DFT results

[PBE] bismuth trichloride (BiCl3), 2D slab: me* = 0.80 m0
[r²SCAN] LiF (space group Fm-3m) (remark: doubtful): direction-averaged hole mass mh (harmonic mean) = 2.373 m0